{"formula": "AlInN2", "sg": "R-3m", "xc": "DFT-LDA", "volume [Å³/atom]": 10}
{"formula": "D019 NbCo3", "xc": "DFT (PBE)", "volume [Å³/atom]": 12}
{"formula": "TaNbN", "sg": "P3m1", "xc": "DFT (PBE)", "mean density of states in a window of roughly ±0.4 eV centred on EF [states/eV per atom]": 0.419}
{"formula": "TiO2-II", "xc": "DFT (PBE)", "E_form [eV atom⁻¹]": -3.0, "experimental value": "TiO2 (rutile, P42/mnm): formation enthalpy -912.7 kJ/mol (298 K)"}
{"formula": "Li2AgP (0001) surface", "sg": "P63/mmc", "case": "thickness t = 11.5 Å", "xc": "DFT (PBE)", "surface energy per unit area [J/m²]": 0.4}
{"formula": "ZrVC2 (10-10) surface", "sg": "R-3m", "case": "thickness t = 5.4 Å", "xc": "DFT (PBEsol)", "vacuum work function [eV]": 3.9}
{"formula": "NiPd", "sg": "P-3m1", "case": "(10-10) surface, 7.0 Å film", "xc": "MEAM (force field)", "surface energy per unit area [J/m²]": 1.3}
{"formula": "In4GaP2As3 (11-20) surface", "sg": "R3m", "case": "thickness t = 6.3 Å", "xc": "DFT (PBEsol)", "ionization potential [eV]": 5.1}